DFT results

When Ba2MgTe2F2 (space group P-4m2, tetragonal) is calculated with PBEsol, the lowest optical phonon at the zone centre (negative if imaginary) is 58.28 cm⁻¹, the mean electronic relative permittivity is 5.011, the long-wavelength refractive index (mean over directions) is 2.239 and the birefringence (extraordinary less ordinary index) is -0.187.
We ran HISS+SOC on ordered In0.75Ga0.125Al0.125As (space group R3m, rhombohedral) and found that its theoretical smallest direct gap is 0.667 eV.
When BaPbWO6 (space group P312, trigonal) is calculated with DD-RSH-CAM, the theoretical smallest direct gap is 3.721 eV.
We ran optB88-vdW on Al4TeSeS2Br4 (space group P1, triclinic) and found that its shear modulus (Hill average) is 8.70 GPa, its Young's modulus (Hill average) is 22.02 GPa, its highest zone-centre vibration of the computed cell is 475.1 cm⁻¹, its energy of mixing from Al2SeSBr2 and Al2TeSBr2 in the P-1 structure is 5.011 meV/atom and its Poisson's ratio (Hill average) is 0.265.
When Co3NiSi4 (space group R3, rhombohedral) is calculated with HSEsol, the theoretical band gap is 0.0 eV.
When Sc4InGaN6 (space group P2/m, monoclinic) is calculated with TPSSh, the theoretical band gap is 1.6 eV.
We ran LDA on niobium monotelluride (space group P63/mmc, hexagonal) and found that its lowest optical phonon at the zone centre (negative if imaginary) is 132.3 cm⁻¹.
We ran PET-OMAD-S (machine-learned potential) on YVS4 (space group I41/a) (remark: without LO-TO splitting) and found that its highest zone-center phonon is 458 cm-1.